When a Ga atom (bonded to 4 O; 3.62 Å from the defect) at an O vacancy holding one H (charge +1; as H on metal; the missing O was bonded to 2 In and 2 Ga; nearest metals Ga at 1.8 Å, In at 2.1 Å, Ga at 2.3 Å, In at 2.5 Å and In at 3.6 Å) in amorphous InGaZnO₄ quenched at 270 K/ps is calculated with HSE06 on r2SCAN geometries (remark: such values missed their lab check; a learned potential made the glass), the ⁷¹Ga QCC (C_Q) is 19.3 MHz.